First-principles data

We ran DFT (r2SCAN) on Hf incorporated on the Ta sublattice (Hf$_{\mathrm{Ta}}$) (site 2 of 3) in Ti$_{3}$Ta$_{3}$V$_{2}$C$_{4}$ (P3m1) (substituted fraction x = 1/12) and found that its electronic density of states near the Fermi level (within about 0.4 eV) is 0.554 states/eV per atom, its spin polarization ratio near the Fermi energy is 21.90 % and its maximum site-projected spin moment is 1.973 μB.
When Pd$_{7}$GaAs$_{2}$ (I4/mmm) is calculated with r2SCAN-L, the electronic density of states near the Fermi level (within about 0.4 eV) is 0.387 states/eV per atom.
We ran DFT (r2SCAN) on a neutral Te self-interstitial (Te$_{\mathrm{i}}$) in Hf$_{3}$PTe$_{3}$ (P2$_{1}$/m) (28-atom host supercell) and found that its electronic density of states near the Fermi level (within about 0.4 eV) is 0.347 states/eV per atom.
When a neutral Nb-on-Zr antisite (site 3 of 3) in Zr6NbMoC8 (C2/m) (48-atom cell) is calculated with DFT (PBEsol), the electronic density of states near the Fermi level (within about 0.4 eV) is 0.267 states/eV per atom.
We ran MS0 on PrCu2P2 (No. 129) and found that its electronic density of states near the Fermi level (within about 0.4 eV) is 0.438 states/eV per atom, its spin polarization ratio near the Fermi energy is 56.74 % and its maximum site-projected spin moment is 2.064 μB.
When NbTi2Mo2S10 (Cm) is calculated with vdW-DF-cx, the electronic density of states near the Fermi level (within about 0.4 eV) is 0.538 states/eV per atom.
When W incorporated on the Mo sublattice (W$_{\mathrm{Mo}}$) in TaMoSi$_{2}$C$_{4}$ (P3m1) (substituted fraction x = 1/4) is calculated with HSEsol, the electronic density of states near the Fermi level (within about 0.4 eV) is 0.249 states/eV per atom.
We ran DFT (r2SCAN) on In substituting for Au in Sr3Au2 (R-3) (1 in 12) and found that its electronic density of states near the Fermi level (within about 0.4 eV) is 0.701 states/eV per atom.
We ran DFT-LDA on Sn incorporated on the Al sublattice (Sn$_{\mathrm{Al}}$) in CaAuAl (P4/nmm) (substituted fraction x = 1/8) and found that its electronic density of states near the Fermi level (within about 0.4 eV) is 0.451 states/eV per atom.
We ran v2-sregTM on Rb$_{2}$PdAgF$_{6}$ (I4/mmm) and found that its electronic density of states near the Fermi level (within about 0.4 eV) is 0.309 states/eV per atom.
We ran optB88-vdW on In$_{8}$SiGe$_{3}$O$_{4}$ (C2) (remark: doubtful: the average over energy may be far from the value at the Fermi level itself, and can even change the other way) and found that its electronic density of states near the Fermi level (within about 0.4 eV) is 0.148 states/eV per atom.
When Sn incorporated on the Sb sublattice (Sn$_{\mathrm{Sb}}$) in Sc$_{2}$SbSe (P$\bar{6}$m2) (substituted fraction x = 1/12) is calculated with hybrid DFT (HSE06), the electronic density of states near the Fermi level (within about 0.4 eV) is 0.360 states/eV per atom.
When Ca$_{3}$Pt$_{4}$Si$_{2}$ (C2/m) is calculated with DFT (PBEsol), the electronic density of states near the Fermi level (within about 0.4 eV) is 0.477 states/eV per atom.
When Ag substituting for In in MgAuIn (F-43m) (1 in 16) is calculated with HISS, the electronic density of states near the Fermi level (within about 0.4 eV) is 0.371 states/eV per atom.
We ran AM05 on a neutral Co vacancy (V$_{\mathrm{Co}}$) in Co$_{3}$Sn$_{7}$ (Im$\bar{3}$m) (40-atom host supercell) and found that its electronic density of states near the Fermi level (within about 0.4 eV) is 0.522 states/eV per atom.
We ran r2SCAN+SOC on Ba incorporated on the Hf sublattice (Ba$_{\mathrm{Hf}}$) in Hf$_{2}$Ge (I4/mcm) (substituted fraction x = 1/16) and found that its electronic density of states near the Fermi level (within about 0.4 eV) is 0.534 states/eV per atom.